Calculated properties

[transition-state theory on RPBE//r2SCAN+rVV10] SiO₂ (amorphous, OH coverage 4.1 nm⁻²), reaction O-H* + O-Al(NMe2)2* → (O)2Al(NMe2)* + HNMe2 (later ligand exchange; following O-H* + Al(NMe2)3 → O-Al(NMe2)2* + HNMe2; the grafted Al is bonded to one O and one OH of the surface), simulation cell of area 1.45 nm² (remark: r2SCAN+rVV10 missed its lab check on barriers; may be largely strain; one patch of a glass that a learned potential made; the products lie above the transition state; this method's largest rise lies between other states): log10 of the forward rate constant in s⁻¹ from the reactant state at 100 °C = 10.4, log10 of the forward rate constant in s⁻¹ from the reactant state at 200 °C = 11.0, log10 of the forward rate constant in s⁻¹ from the reactant state at 300 °C = 11.3, log10 of the forward rate constant in s⁻¹ from the reactant state at 400 °C = 11.6